With r²SCAN, we obtain for the (110) surface of TiTaPtAl3 [Amm2] (8.2 Å film) a mean distance to the nearest neighbour of 2.637 Å, a distance between the film's outermost nuclei of 7.075 Å and a shortest distance between two atoms of 2.499 Å.
With r²SCAN, we obtain for La3Ni4Si2 [C2/m] a volume of 19.6 Å³/atom.
With HSE, we obtain for HfAgZn$_{14}$ [No. 38] a density of states within about 0.4 eV of the Fermi level of 0.245 states/eV per atom.
Calculations on the point defect Fe$_\text{Mn}$ (q = 0) in HfZrMnFe [No. 216] (32 atoms/cell) with r²SCAN yield a density of states within about 0.4 eV of the Fermi level of 0.755 states/eV per atom, a spin polarisation near the Fermi level of -23.35 %, a net spin moment of the cell of 3.684 μB and a largest spin moment on one atom of 2.732 μB.
Experiment gives undoped ZnSnAs2 (I-42d) a band gap of 0.73 eV. Calculations on the point defect Ca$_\text{Zn}$ in chalcopyrite ZnSnAs$_2$ (1 out of 8) with HSE yield a calculated widest gap near the Fermi level of 0.658 eV and a calculated gap between filled and empty levels of 0.658 eV.
Calculations on F substituting for O (6-fold site) in La2CuO4 [Cmce] (1 in 16) with r²SCAN yield a substitution energy of -0.68 eV.
With r²SCAN, we obtain for Cr3Si-type Mo$_3$Pt a density of states within about 0.4 eV of the Fermi level of 0.970 states/eV per atom.
Calculations on a (110)-oriented surface of HfZr$_2$Cu [No. 123] (slab thickness = 11.1 Å) with WC+SOC yield a work function of 3.85 eV.